* Lu2Zr2O7 (space group C2/m, #12): r2SCAN meta-GGA heat of formation -3.7 eV atom⁻¹
* MgZn7S4Se4 (space group P1, #1): r2SCAN meta-GGA lattice constant a 3.933 Å, b-axis lattice constant 7.533 Å, c-axis length 12.24 Å
* RuCo2Cu2Al5 (space group Amm2): SevenNet-l3i5 (machine-learned potential) bulk modulus B 165 GPa
* Mg4Pt2PdAg (space group R-3m): HSE06 hybrid DFT DOS within ~0.2 eV of E_F 0.282 states/eV per atom
* (110)-oriented CoPtZn2 surface (space group Fm-3m, #225), 10.4-Å-thick slab: mBEEF work function Φ 4.9 eV
* Ti3Ta4NbC4 (space group P3m1, #156): mBEEF (remark: doubtful: it includes the strain energy of another functional's geometry) heat of formation -0.6 eV atom⁻¹
* (010)-oriented Sc2InN3 surface (space group C2/c, #15), 9.6-Å-thick slab: HSE06 hybrid DFT conduction band minimum below the vacuum level 3.3 eV
* (110)-oriented Ti3MoPt surface (space group Cmcm, #63), 8.5-Å-thick slab: r2SCAN meta-GGA nearest-neighbor distance averaged over all atoms 2.581 Å, distance between the top and bottom atomic planes of the slab 7.832 Å, shortest nearest-neighbor distance 2.494 Å